With LAK on r2SCAN geometries, we obtain for an In atom (neighbours O at 2.12, 2.14, 2.15, 2.16, 2.25 and 2.29 Å; nearest metal Ga at 3.17 Å; 4.9 Å from the defect) at an O vacancy holding one H (charge 0; as H on metal; the missing O was bonded to 2 In and 1 Zn; nearest metals In at 1.9 Å, In at 2.1 Å, Zn at 2.1 Å, Ga at 3.3 Å and Zn at 3.4 Å) in amorphous InGaZnO4 (cooled at 3 K/ps) (remark: a learned potential made the glass; it may ionize in a larger cell; this form is never the stable one in HSE06) a net s spin on the atom (in its PAW sphere) of 0.007 electrons, a net p spin on the atom (in its PAW sphere) of 0.004 electrons and a net d spin on the atom (in its PAW sphere) of 0.001 electrons.

Calculations on an In atom (neighbours O at 2.09, 2.14, 2.15, 2.18, 2.41 and 2.48 Å; nearest metal Ga at 3.06 Å; 5.03 Å from the defect) at an O vacancy holding one H (charge 0; as H on metal; the missing O was bonded to 1 In, 1 Ga and 1 Zn; nearest metals Ga at 1.9 Å, Zn at 2.0 Å, In at 2.1 Å, In at 3.2 Å and In at 3.2 Å) in amorphous In-Ga-Zn-O (In:Ga:Zn = 2:3:1) with HSE06 on r2SCAN geometries (remark: a learned potential made the glass; it may ionize in a larger cell; this form is never the stable one in HSE06) yield a net s spin on the atom (in its PAW sphere) of 0.002 electrons, a net p spin on the atom (in its PAW sphere) of 0.000 electrons and a net d spin on the atom (in its PAW sphere) of 0.000 electrons.

With r²SCAN, we obtain for an In atom (neighbours O at 2.00, 2.13, 2.15, 2.17 and 2.17 Å; nearest metal Zn at 2.98 Å; 4.38 Å from the defect) at an O vacancy holding one H (charge 0; as H on metal; the missing O was bonded to 3 In; nearest metals In at 2.1 Å, In at 2.2 Å, In at 2.8 Å, In at 2.9 Å and In at 3.5 Å) in amorphous oxide of In and Zn in the atomic ratio 2:1 (remark: a learned potential made the glass; the structure isn't a minimum in HSE06; this form is never the stable one in HSE06) a net s spin on the atom (in its PAW sphere) of -0.001 electrons, a net p spin on the atom (in its PAW sphere) of -0.001 electrons and a net d spin on the atom (in its PAW sphere) of 0.000 electrons.

Calculations on a Zn atom (neighbours O at 1.93, 1.96 and 2.07 Å; nearest metal Zn at 3.00 Å; 1.74 Å from the defect) at an O vacancy with one H 2.9 Å away (charge 0; as H on metal; the missing O was bonded to 1 Ga and 3 Zn; the metals nearest to the vacant site are Zn at 1.7 Å, Zn at 1.9 Å, Ga at 3.4 Å, Zn at 3.4 Å and Ga at 3.6 Å) in amorphous oxide of Ga and Zn in the atomic ratio 1:2 with r²SCAN (remark: a learned potential made the glass; this form is never the stable one in HSE06) yield a net s spin on the atom (in its PAW sphere) of 0.064 electrons, a net p spin on the atom (in its PAW sphere) of 0.044 electrons and a net d spin on the atom (in its PAW sphere) of 0.005 electrons.

With LAK on r2SCAN geometries, we obtain for an In atom (neighbours O at 2.03 and 2.05 Å; H at 2.30 Å; nearest metal Zn at 3.17 Å; 2.3 Å from the defect) with the most spin in its sphere at an O vacancy holding one H (charge 0; as H on metal; the missing O was bonded to 1 In and 2 Zn; nearest metals Zn at 1.8 Å, Zn at 1.9 Å, In at 2.5 Å, Zn at 2.8 Å and In at 3.0 Å) in amorphous In-Ga-Zn-O (In:Ga:Zn = 1:1:4) (remark: a learned potential made the glass; this form is never the stable one in HSE06) a net s spin on the atom (in its PAW sphere) of 0.197 electrons, a net p spin on the atom (in its PAW sphere) of 0.097 electrons and a net d spin on the atom (in its PAW sphere) of -0.007 electrons.

Calculations on an H atom (neighbours Ga at 1.74 Å (which has 3 O), Zn at 1.81 Å (3 O); nearest O at 2.72 and 2.82 Å) at an O vacancy holding one H (charge 0; as H on metal; the missing O was bonded to 2 Ga and 2 Zn; nearest metals Zn at 2.0 Å, Zn at 2.1 Å, Ga at 2.1 Å, Ga at 2.3 Å and Zn at 3.1 Å) in amorphous In-Ga-Zn-O (In:Ga:Zn = 1:3:6) with LAK on r2SCAN geometries (remark: a learned potential made the glass; this form is never the stable one in HSE06) yield a net s spin on the atom (in its PAW sphere) of 0.012 electrons.